compound; system; functional; remark; r(Ni···N) of the scissile bond in the transition structure [Å]; ν‡ (magnitude of the imaginary frequency, fixed slab) [1/cm]; net Bader charge of the adsorbate at the transition state [e]; ZPVE correction to the forward barrier height [eV]
reaction NiCp(NO)* → Ni(Cp)* + NO* on Si-terminated NiSi2(111); -; rev-vdW-DF2; -; 2.25; 122; -1.29; -0.04
adsorbed-state dissociation Ni(CH₃NC(CH₃)NCH₂)* → Ni* + CH₃NC(CH₃)NCH₂* on NiAl(110) terminated by both Al and Ni; -; rev-vdW-DF2; -; 2.37; 113; -1.58; -0.04
reaction Ni(tmeda)Cl* → NiCl* + tmeda* on Ni-terminated δ-Ni2Si(100) (axes b < a < c); tmeda: tetramethylethylenediamine; rev-vdW-DF2; the barrier may be far too high, as the path may not begin at the reactant's lowest pose; 2.47; 2; -0.20; -0.02